ordered Mg0.75Hg0.25S (space group Cmmm) by DFT-PBEsol -> frequency of the lowest Γ-point optical mode (negative values denote imaginary frequencies) 61.98 cm^-1
Be2CdZn2S5 (space group R3m), under an applied pressure of 16 GPa by DFT-r2SCAN (remark: without LO-TO splitting) -> top zone-centre optical mode 719 cm^-1
LiAgGa2Te4 (space group I-42m) by BEEF-vdW -> average volume per atom 31.6 A^3/atom
Rb2LiInBr2Cl4 (space group P-1) by DFT-r2SCAN (remark: doubtful) -> direction-averaged hole mass mh (harmonic mean) 2.077 m_0
Y4Te3SeS3 (space group C2) by DFT-PBEsol (remark: doubtful: the cell and its end members may not have kept one structure) -> excess enthalpy over a mechanical mixture of C2/m Y4Te3S4 and C2/m Y4Te3Se4 3.577 meV per atom
BaSr3In4N4 (space group I4mm) by DFT-HSE06 -> formation energy from the elements -0.38 eV/atom
Ni2AuSn (space group I4/mmm) by DFT-r2SCAN -> calculated E_gap 0.00 eV
ordered AlP0.5As0.5 (space group P-4m2), +1.2% axial strain in the [001] direction by DFT-HSE06 -> calculated direct gap Eg,dir 2.183 eV
CaV2O5 (space group Pmmn) by DFT-PBEsol -> formation energy from the elements -2.66 eV/atom
TiSe2I2 (space group C2/m) by GAM (remark: doubtful) -> average high-frequency dielectric constant 9.085, n∞ (orientational average) 3.014
CaTi2Ir2 (space group I4/mmm) by PBEsol+DMFT -> largest screened d-shell local moment in the paramagnetic phase 0.132 Bohr magnetons, largest instantaneous d-shell magnetic moment 1.590 Bohr magnetons, effective mass enhancement 1.118
Mg3Nd (space group Fm-3m) by DFT-r2SCAN -> magnetic moment 0.93 Bohr magnetons per atom
In3AsS3 (space group Cm), +4.5% uniaxial strain along [001] by MACE-MPA-0+D3(BJ) (machine-learned potential) (remark: without LO-TO splitting) -> top zone-centre optical mode 327 cm^-1
VMo2B2 (space group P4/mbm) by DFT-HSE06 -> calculated E_gap 0.00 eV
Cd4HgZnTe6 (space group P3m1) by DFT-r2SCAN -> formation energy from the elements -0.49 eV/atom
Mg4Pt3AuGa2 (space group C2), +3% biaxial strain in the (001) plane by r²SCAN+SOC -> average volume per atom 18.3 A^3/atom